ordered Ga0.75Al0.25N (R3m), (11-20) face, 6.3 Å film
functional: DFT-PBEsol
surface energy γ: 2.03 J/m2

BaAgBiTe3 (P21/m), (010) surface, 6.8 Å film
functional: DFT-PBEsol
surface energy γ: 0.48 J/m2